Simulation summary

Crystal; Space group; System; Theory; Calculated band gap [eV]; lab value
orthorhombic LaSbN2Br2; #25; -; r2SCAN+D4; 0.00; -
Mg5HgSTe2Se3; Cm; +2.4% biaxial strain in the (100) plane; HSE06@PBE; 2.06; -
tetragonal Pb2ZnF6; #139; pressurized to 2.5 GPa; rVV10; 3.57; -
Ga2NP; P-4m2; -1.2% uniaxial strain along [100]; LDA (VWN); 0.00; -
delta-TaN; -; -; AM05; 0.00; band gap 0 eV (NaCl type, a metal, no gap)
orthorhombic HfSnS4; #74; -2.25% (010) biaxial strain, out-of-plane dimension fixed; PBE0@PBE; 1.56; -
monoclinic ordered Hf0.75Ti0.25Te2; #10; -; PBE+D3(BJ); 0.00; -
rutile TiO2; P42/mnm; +1.5% biaxial strain in the (001) plane, other dimensions held; PBE0; 4.01; unstrained TiO2 (rutile, P42/mnm): band gap 3.0 eV (direct)
orthorhombic Ta5NbC6; #47; -; RPBE; 0.00; -
wurtzite AlAs; #186; -; LDA; 1.56; AlAs (F-43m): band gap 2.16 eV (298 K)
AlCd2; I4/mmm; -; r2SCAN; 0.00; -
rock-salt MgSe; #225; -; GW (G₀W₀@PBEsol); 3.00; MgSe (zinc blende, F-43m): band gap 4.05 eV (300 K)